Calculated properties

A F atom occupying an O lattice site next to an Y atom occupying a Hf lattice site in ferroelectric orthorhombic HfO2 was studied in HSE06, where its pair binding energy (energy cost of separating the pair) for F_O⁺ + Y_Hf⁰ → (F_O-Y_Hf)⁺ equals 0.27 eV, its pair binding energy (energy cost of separating the pair) for F_O⁺ + Y_Hf⁻ → (F_O-Y_Hf)⁰ equals 0.43 eV and its pair binding energy (energy cost of separating the pair) for F_O⁻ + Y_Hf⁻ → (F_O-Y_Hf)²⁻ equals 0.20 eV.

The (100) surface of AgCr2S4 (Fd-3m) (ending in Ag over 2 S) was studied in r²SCAN, where its vacuum work function equals 5.00 eV.